Computed values

bcc Ta, W–vacancy pair (W_Ta–V_Ta), in the most stable geometry along its diffusion pathway by RPBE (remark: the same calculation in PBEsol missed its lab check) -> trace of the relaxation volume tensor -10.7 Å^3
amorphous InGaZnO4 of low density (5.24 g/cm³), O atom (bonded to 2 In, 1 Ga and 1 Zn at 1.90 to 2.12 Å), defect-free, quenched sample 1 by r2SCAN with semicore states (remark: such values missed their lab check; a learned potential made the glass) -> ¹⁷O NMR quadrupolar coupling parameter C_Q -2.88 MHz
lone platinum adatom on otherwise adsorbate-free β-Si3N4(0001), non-reacted adsorption configuration by DFT-PBEsol (remark: the same calculation in r2SCAN+rVV10 missed its lab check; the program warned about an electronic state; the surface is metastable, as it has a lower form) -> E_b = E_slab + E_atom − E_slab+atom 6.09 eV
SiO2 on the polar faces of GaN, O atom (bonded to 1 Si at 1.58 Å and 1 Ga at 1.81 Å with an angle of 133°; 2.9 Å from the defect's centre; 3.2 Å into the amorphous SiO2 from the interface at the N face (000-1) of GaN) at interstitial H (charge -1; 4.0 Å into the amorphous SiO2 from the interface at the N face (000-1) of GaN) in a stack by PBEsol ΔSCF on HSE06 geometries (remark: atoms' shifts narrowly missed their lab check; one small model of the interface; atoms move off their sites) -> core-hole relaxation contribution to the O 1s chemical shift vs. the defect-free a-SiO2 interior average -0.63 eV
the gas-phase oxygen transfer RhCl(PF3) + N2O → RhOCl(PF3) + N2 by transition-state theory with Eckart tunneling on ωB97M-V//ωB97X-D3(BJ) (remark: this method missed its lab check on rates) -> log₁₀ of the second-order rate constant (cm³ molecule⁻¹ s⁻¹) in the infinite-pressure limit at 100 °C -24.3, log₁₀ of the second-order rate constant (cm³ molecule⁻¹ s⁻¹) in the infinite-pressure limit at 200 °C -22.0, log₁₀ of the second-order rate constant (cm³ molecule⁻¹ s⁻¹) in the infinite-pressure limit at 300 °C -20.4, log₁₀ of the second-order rate constant (cm³ molecule⁻¹ s⁻¹) in the infinite-pressure limit at 400 °C -19.3
cadmium-doped tetragonal Hf0.5Zr0.5O2 (space group P42/nmc) with Cd on 3.12% of its cation sites and compensating vacancies on 1.56% of its O sites, unstressed, disorder represented by a single Zr16Hf15CdO63 quasirandom cell by DFT-PBEsol (remark: the same calculation in r2SCAN+rVV10 missed its lab check) -> mean strain-clamped static permittivity, electronic plus ionic 66.1, ε_min^S (static, smallest principal value) 20.4, intermediate principal static dielectric constant at constant strain 76.1, largest principal static dielectric constant at fixed strain 101.8
one Pd atom on free-standing monolayer 1H-TaS2 with one Ta vacancy by RPBE on rev-vdW-DF2 geometries (remark: the same calculation in r2SCAN+rVV10 missed its lab check) -> binding strength at the deepest site, measured from the isolated atom (positive if bound) 5.59 eV, E_TS − E_free atom for penetration through the sheet -3.33 eV, ΔE at the most stable site, relative to an adatom on the defect-free sheet -3.29 eV, transition-state energy for passing through the sheet, relative to an adatom on the pristine sheet -1.03 eV
amorphous multicomponent oxide with In, Ga and Zn cations in a mole ratio of 3:1:2, O atom (bonded to 3 In and 1 Zn at 2.07 to 2.25 Å), sample 5, generated by quenching, no defect introduced by r2SCAN with semicore states (remark: such values missed their lab check; a learned potential made the glass) -> ¹⁷O NMR quadrupolar coupling parameter C_Q -1.80 MHz
Si3Ge (space group P-4m2) with 12.5% of the Ge atoms replaced by B (1.5×10²¹ cm⁻³), ordered alloy, periodic dopants in charge state q = 0, undoped lattice parameters from r2SCAN, w/o SOC by HSE06 on r2SCAN geometries (remark: this method missed its lab check) -> m*_opt along c (rigid-band model of the undoped host at the same hole density) 0.374 mₑ, conductivity effective mass perpendicular to c for the undoped host with rigid bands at the same hole concentration 0.375 mₑ
a-InZnO (In:Zn = 1:3), Zn atom (bonded to 4 O at 1.94 to 2.02 Å), sample 3, generated by quenching, no defect introduced by r2SCAN with semicore states (remark: such values missed their lab check; a learned potential made the glass) -> ⁶⁷Zn C_Q 16.2 MHz
the gas-phase ion-pair formation e⁻ + MoCl(OEt) → Mo(OEt)⁺ + Cl⁻ + e⁻ by r2SCAN-D4//ωB97X-D3(BJ) (remark: not checked against measurements) -> 0 K thermochemical threshold energy 7.80 eV
normal Hf-O bond near the interface of a-HfO2 on a-In2O3, 2.0 Å into the amorphous HfO2 from interface 1, total charge 0, reaction: among the atoms of Hf-O + HF, a step that breaks In-O, In-O, In-O, In-O, In-O, Hf-O, Hf-O, Hf-F, Hf-O, Hf-O and Hf-F and forms In-O, In-O, In-O, In-O, Hf-O, Hf-O, Hf-F, Hf-F, Hf-O and Hf-O by DFT-HSE06 (remark: one path at one site in one model; may include a change elsewhere in the stack; not checked against measurements) -> ΔE = E_final − E_initial 0.63 eV
an isolated pair of neutral Sc and Tl atoms, lowest electronic state found, the interaction energy over the bare nuclei's repulsion by scalar-relativistic r2SCAN (remark: not checked against measurements; lacks spin-orbit coupling, which matters here) -> screening function of the repulsive pair potential at 1 Å 0.00741, screening function of the repulsive pair potential at 1.1 Å 0.00541, screening function of the repulsive pair potential at 1.2 Å 0.00398, screening function of the repulsive pair potential at 1.3 Å 0.00293, screening function of the repulsive pair potential at 1.4 Å 0.00215, screening function of the repulsive pair potential at 1.5 Å 0.00158
N on O's site near the interface of amorphous SiO2 on amorphous InGaZnO4 (model 2), distance from interface 1 into the amorphous InGaZnO4: 1.5 Å by DFT-HSE06 (remark: one site in one model; a metastable level; an unsure charge correction; this method missed its lab check) -> ε(+3/+2) − E_VBM, a-InGaZnO4 1.16 eV
(0001) face of ruthenium with 25% of its hcp hollows filled by oxygen in a 2×2 superstructure, surface Ru atom (bonded to 9 Ru, and to F of the adsorbate; 1.2 Å below the adsorbate-free surface's top heavy atom) beside reacted hexafluorobutadiene (split into F (on Ru) and C4F5 (on O and Ru)), surface coverage 0.99 nm⁻² by RPBE ΔSCF on r2SCAN+rVV10 geometries (remark: its lab check passed, but had no case like this; other products may be lower) -> Ru 3d5/2 XPS peak position on a Fermi-referenced binding-energy scale calibrated with one measured line 279.71 eV, Ru 3d5/2 chemical shift referenced to the substrate's own Ru 3d5/2 line -0.28 eV
cubic BN (F-43m), Ni interstitial (Ni_i), 1 × 10^20 defects per cm^3, each with charge +2 and 2 unpaired electrons, no phonon scattering by free carriers by PBEsol (partly with r2SCAN force constants) + T-matrix and Boltzmann transport (remark: the same calculation in r2SCAN missed its lab check on dopants that give free carriers; the defect's scattering is probably a little low; leaves out scattering by the defect's spin or reorientation; rough, as a distortion around the defect is nearly unstable) -> mean phonon relaxation rate due to defect scattering at 3 THz 2.8 ns⁻¹, mean phonon relaxation rate due to defect scattering at 4 THz 12 ns⁻¹, mean phonon relaxation rate due to defect scattering at 6 THz 270 ns⁻¹, mean phonon relaxation rate due to defect scattering at 8 THz 430 ns⁻¹, mean phonon relaxation rate due to defect scattering at 12 THz 260 ns⁻¹, mean phonon relaxation rate due to defect scattering at 16 THz 150 ns⁻¹
diffusion of the Co vacancy along the coincidence interface of B20 CoSi(001) with TiN(001), surface cell ratio 4:9, misorientation 0°, ε1 = -2.4% and ε2 = -2.4% in TiN by DFT-r2SCAN (remark: this method missed its lab check; an idealized interface; the host has moments that may be an artifact; not relaxed in its magnetic state; the interface was relaxed in a higher electronic state) -> migration energy barrier in the [100] direction 2.29 eV, migration energy barrier in the [010] direction 2.43 eV
perovskite CaZrO3, (001) film at 0% biaxial strain, space group Pnma, pseudocubic axes a ≤ b, single domain at 0 K and fixed strain by r2SCAN+rVV10 with PBEsol's Born charges and ε∞ (remark: not checked against measurements) -> average static permittivity ⟨ε_s⟩ 36.2, total (electronic + ionic) out-of-plane dielectric constant 29.2, a-axis static dielectric constant 28.9, static κ along the b axis 50.5, static k value in the c direction 29.2
single gas-phase pair of neutral Se and Kr atoms, lowest potential curve found, separated-atom asymptote set to zero by scalar-relativistic CCSD(T) (remark: not checked against measurements) -> two-body interaction energy at 1.2 Å separation 71.32 eV, two-body interaction energy at 1.3 Å separation 47.83 eV, two-body interaction energy at 1.4 Å separation 31.97 eV, two-body interaction energy at 1.5 Å separation 21.31 eV, two-body interaction energy at 1.6 Å separation 14.19 eV, two-body interaction energy at 1.8 Å separation 6.348 eV
perovskite SrTiO3 with 4 Ba for Sr in 8 formula units, one quasi-random cell, (001) film at 0% biaxial strain, space group Cc by r2SCAN+rVV10 (remark: not checked against measurements; for one orientation of the dopants) -> average Sr bond length 2.764 Å, length of the shortest bond to any strontium atom 2.677 Å, Sr-site ECoN 11.8, largest strontium shift from the ideal position 0.10 Å, average Ba bond length 2.814 Å, length of the shortest bond to any barium atom 2.743 Å
wurtzite AlN with 12.5% Ca and 12.5% Hf on the cation sublattice, unstressed, disorder represented by a single Al36Ca6Hf6N48 quasirandom cell by r2SCAN+rVV10 -> density 4.385 g/cm³, effective frequency of polar phonons polarised perpendicular to c 588 cm⁻¹, c-axis effective polar phonon wavenumber 509 cm⁻¹
gaseous Pb(OtBu)2 by PBE0-D3(BJ) -> molecular dipole moment 2.70 D, highest occupied molecular orbital (HOMO) energy -6.94 eV, calculated E_gap (HOMO-LUMO) 4.94 eV, zero-point correction 655.5 kJ/mol, entropy at 298 K and standard pressure 522 J/(mol K), harmonic wavenumber of the strongest infrared band 983 cm⁻¹
SiC (P63mc), basal 30° Shockley partial, 4H polytype, Burgers vector 1/3⟨1-100⟩, line along ⟨11-20⟩, glide plane (0001), core structure: shuffle set, without the glide set's core column, dipole array with cores 17 Å apart by DFT-r2SCAN (remark: not checked against measurements) -> prelogarithmic energy factor 0.316 eV/Å, average excess volume per unit length of the C-core and Si-core dislocations 3.0 Å³/Å
MgAl2O4 spinel (Fd-3m), Li-for-Mg substitution (Li_Mg) by DFT-HSE06 (remark: a lower state may be missing; a further charge may be stable; not checked against measurements) -> lowest stable defect charge state -1 e